First-principles data

Bis(cyclopentadienyl)dimethylhafnium adsorbed on a full inhibitor layer of (dimethylamino)trimethylsilane (bound by SiMe3(NMe2) → SiC5H14N* + ½ H2; 1.9 per nm²) on bare (0001) face of ruthenium (1.57 nm² of surface per supercell) was studied in transition-state theory on r2SCAN+rVV10 (remark: not checked against measurements; with estimated vibrations), where its Arrhenius activation energy for molecular desorption (250 °C) equals 0.51 eV, its log10(ν_des / s⁻¹) for desorption of the intact molecule at 250 °C equals 17.8, its log10 k_des (k_des in s⁻¹) for desorption of the intact molecule at 150 °C equals 11.7 and its log10 k_des (k_des in s⁻¹) for desorption of the intact molecule at 250 °C equals 12.9. HfCl4 adsorbed on a full inhibitor layer of (tert-butyl)(dimethylamino)dimethylsilane (bound by SiMe2(tBu)(NMe2) + H* → SiC6H15* + C2H7N; 2.1 per nm²) on a-SiO2 with a surface OH coverage of 4.1 per nm² (1.45 nm² of surface per supercell) was studied in transition-state theory on optB88-vdW//r2SCAN+rVV10 (remark: not checked against measurements; one patch of a glass that a learned potential made; the slab has a lower form; with estimated vibrations), where its Arrhenius activation energy for molecular desorption (250 °C) equals 0.88 eV, its log10 k_des (k_des in s⁻¹) for desorption of the intact molecule at 150 °C equals 7.3, its log10 k_des (k_des in s⁻¹) for desorption of the intact molecule at 250 °C equals 9.3 and its log10 k_des (k_des in s⁻¹) for desorption of the intact molecule at 350 °C equals 10.6. Within transition-state theory on optB88-vdW//r2SCAN+rVV10, MoF6 adsorbed on bare amorphous HfO2 surface (1.19 nm² of surface per supercell) (remark: not checked against measurements; a lower, reacted state exists; includes a rearrangement of the surface; one patch of a glass that a learned potential made) is found to have an Arrhenius activation energy for molecular desorption (250 °C) of 2.52 eV, a log10 k_des (k_des in s⁻¹) for desorption of the intact molecule at 150 °C of -12.3, a log10 k_des (k_des in s⁻¹) for desorption of the intact molecule at 250 °C of -6.6, a log10 k_des (k_des in s⁻¹) for desorption of the intact molecule at 350 °C of -2.7 and a log10 k_des (k_des in s⁻¹) for desorption of the intact molecule at 450 °C of 0.1. Within transition-state theory on r2SCAN+rVV10, HfCl4 adsorbed on a full inhibitor layer of benzoic acid (bound by PhCOOH → C7H5O2* + ½ H2; 2.0 per nm²) on bare (110) face of tungsten (1.48 nm² of surface per supercell) (remark: not checked against measurements; the inhibitors move aside, over an unknown barrier; with estimated vibrations) is found to have an Arrhenius activation energy for molecular desorption (250 °C) of 0.77 eV, a log10(ν_des / s⁻¹) for desorption of the intact molecule at 250 °C of 18.3, a log10 k_des (k_des in s⁻¹) for desorption of the intact molecule at 150 °C of 9.1, a log10 k_des (k_des in s⁻¹) for desorption of the intact molecule at 250 °C of 10.9 and a log10 k_des (k_des in s⁻¹) for desorption of the intact molecule at 350 °C of 12.1. Tricarbonyl(cycloheptatriene)molybdenum adsorbed on a full inhibitor layer of trimethoxy(propyl)silane (bound by Si(nPr)(OMe)3 → SiC5H13O2* + CH3O*; 1.7 per nm²), less one molecule per cell, on clean TiN(100) surface (1.78 nm² of surface per supercell) was studied in transition-state theory on optB88-vdW//r2SCAN+rVV10 (remark: not checked against measurements; with estimated vibrations), where its Arrhenius activation energy for molecular desorption (250 °C) equals 1.83 eV, its log10 k_des (k_des in s⁻¹) for desorption of the intact molecule at 150 °C equals -1.6, its log10 k_des (k_des in s⁻¹) for desorption of the intact molecule at 250 °C equals 2.6 and its log10 k_des (k_des in s⁻¹) for desorption of the intact molecule at 350 °C equals 5.4.